Within LDA, MgGaAlSe2TeS [P1, no. 1] is found to have an energy of mixing from MgGaAlSe2Te2 and MgGaAlSe2S2 in the C2 structure of 7.831 meV/atom.